Calculated properties

AM05 run on PbCdSTe (R3m, #160), (11-20) facet, 8.4 Å thick finished: CBM depth below vacuum = 3.59 eV
BEEF-vdW run on SrCu (Pnma, #62), neutral missing copper atom (site 1 of 2), supercell of 32 atoms finished: electronic density of states near the Fermi level (within about 0.4 eV) = 0.583 states/eV per atom